Computed values

hexagonal Zr(0001) grown on cubic CdS(111)A, lattice match 2 by r2SCAN+rVV10 -> closest atomic contact across the interface 2.52 Å, interface dipole potential 0.0420 eV
orthorhombic Cu$_3$Sn(100) grown on β-TeO$_3$(0001), lattice match 2 by r2SCAN+rVV10 -> closest atomic contact across the interface 2.00 Å, interface dipole potential -1.78 eV
L12 TmIn$_3$(110) grown on matlockite-type CaHBr(001) by r2SCAN+rVV10 -> closest atomic contact across the interface 2.94 Å, interface dipole potential 0.555 eV
CrB-type NiB(010) grown on orthorhombic Ca$_2$SnO$_4$(111) by r2SCAN+rVV10 -> closest atomic contact across the interface 1.94 Å, interface dipole potential 1.85 eV
fluorite-type PtIn$_2$(111) grown on hexagonal BeO(10$\bar{1}$0) by r2SCAN+rVV10 -> closest atomic contact across the interface 2.36 Å, interface dipole potential 0.488 eV
P63/mmc Zr(0001) on Fm-3m BaO(100) by r2SCAN+rVV10 -> closest atomic contact across the interface 2.03 Å, interface dipole potential 3.46 eV
face-centered cubic Pt(100) grown on cubic BaO(100) by r2SCAN+rVV10 -> closest atomic contact across the interface 2.21 Å, interface dipole potential 4.09 eV
cubic C(110) grown on orthorhombic BiInO$_3$(010) by r2SCAN+rVV10 -> closest atomic contact across the interface 1.39 Å
hexagonal close-packed Os(10$\bar{1}$1) grown on 6H SiC(10$\bar{1}$0) by r2SCAN+rVV10 -> closest atomic contact across the interface 1.97 Å, interface dipole potential 0.342 eV
B2 SmRh(100) grown on trigonal GeO$_2$(10$\bar{1}$1), lattice match 2 by r2SCAN+rVV10 -> closest atomic contact across the interface 2.28 Å
cubic Ir(100) grown on scheelite-type CaZnF$_4$(001) by r2SCAN+rVV10 -> closest atomic contact across the interface 2.12 Å, interface dipole potential -0.0318 eV
body-centered cubic Na(111) grown on monoclinic InGa$_3$N$_4$(010) [wurtzite (11-20)] by r2SCAN+rVV10 -> closest atomic contact across the interface 2.26 Å, interface dipole potential -1.49 eV